{"formula": "CsAgPb2Cl6", "sg": "P1", "xc": "r2SCAN+rVV10 shifted to the HSE06 gap", "threshold energy for direct absorption of 1 per micrometer [eV]": 3.88, "theoretical blueshift of the absorption onset from the bandgap [eV]": 0.17, "threshold energy for direct absorption of 10 per micrometer [eV]": 4.16, "linear absorption coefficient (direct transitions, 589 nm) [per μm]": 0.00, "limiting efficiency of a 0.5-micrometre-thick solar cell based on the direct absorption spectrum [%]": 0.1}
{"formula": "CaPdGaSn", "sg": "No. 160", "xc": "r²SCAN", "width of the energy range where the principal components of Re ε differ in sign [eV]": 0.00, "average interband contribution to Im(ε) in the 800–2500 nm range": 22}
{"formula": "Cs4Th2(P2S6)3", "sg": "P-1", "xc": "r2SCAN+rVV10", "stiffness coefficient c11 [GPa]": 33.3, "stiffness coefficient c12 [GPa]": 13.9, "stiffness coefficient c13 [GPa]": 12.1, "stiffness coefficient c22 [GPa]": 46.3, "stiffness coefficient c23 [GPa]": 10.2, "stiffness coefficient c33 [GPa]": 32.3}
{"formula": "Ba₃P₃O₁₀Cl", "sg": "No. 29", "xc": "r²SCAN", "ΔE_hull [meV per atom]": 0.0, "atomization energy per atom [eV per atom]": 5.65, "density [g cm⁻³]": 4.10}
{"formula": "Zr4Rh7Ga6", "sg": "Im-3m", "xc": "r²SCAN", "K0 [GPa]": 174}
{"formula": "K2InNpCl6", "sg": "C2/m", "xc": "r2SCAN+rVV10", "electron DOS effective mass [m_0]": 15, "Nc at 300 K [per cm³]": 1.5e+21, "energy distance to the next-lowest conduction band with the same spin orientation [eV]": 0.05, "energy of the opposite-spin conduction band minimum above the CBM [eV]": 0.76, "effective mass of a hole (m*h) [m_0]": 15, "valence band DOS mass [m_0]": 12}
{"formula": "ordered Sr₀.₅Ca₀.₅ZnSi", "sg": "No. 164", "xc": "r²SCAN", "interband imaginary permittivity ε″ at 0.5 eV": 2.8, "interband imaginary permittivity ε″ at 0.75 eV": 0.12, "interband imaginary permittivity ε″ at 1 eV": 5.1, "interband imaginary permittivity ε″ at 1.25 eV": 17, "interband imaginary permittivity ε″ at 1.5 eV": 16, "interband imaginary permittivity ε″ at 2 eV": 25}
{"formula": "Ag₃CoF₆", "sg": "No. 14", "xc": "r2SCAN+U", "valence-band separation Ev1 − Ev2 within the VBM spin channel [eV]": 0.00}
{"formula": "CaCrO₃", "sg": "No. 15", "xc": "r2SCAN+U", "mean Ca Bader volume [Å³]": 11.1, "mean Cr Bader volume [Å³]": 6.6, "mean O Bader volume [Å³]": 11.6}
{"formula": "NaTaTeO₆", "sg": "No. 163", "xc": "r2SCAN + SOC", "r2SCAN+SOC band gap [eV]": 3.11}
{"formula": "Rb₃TlPu₂O₉", "sg": "No. 164", "xc": "r2SCAN+U", "Pu spin moment magnitude (with SOC) [μ_B]": 1.34}
{"formula": "LaAlWO6", "sg": "P312", "xc": "r²SCAN", "CBM effective mass [m_0]": 1.40}
{"formula": "KGe₂Te₄", "sg": "No. 8", "xc": "r2SCAN+rVV10", "heat of formation [eV per atom]": -0.34}
{"formula": "HfZrCoIr", "sg": "F-43m", "xc": "r²SCAN", "mean Hf Bader volume [Å³]": 13.4, "mean Zr Bader volume [Å³]": 13.1, "mean Co Bader volume [Å³]": 16.1, "mean Ir Bader volume [Å³]": 25.7}
{"formula": "SmAu₂Si₂", "sg": "No. 139", "xc": "r²SCAN", "interband imaginary permittivity ε″ at 3 eV": 18, "interband imaginary permittivity ε″ at 5 eV": 6.8}
{"formula": "SrRhPtSi₂", "sg": "No. 119", "xc": "r²SCAN", "width of the energy range where the principal components of Re ε differ in sign [eV]": 0.00, "average interband contribution to Im(ε) in the 800–2500 nm range": 27}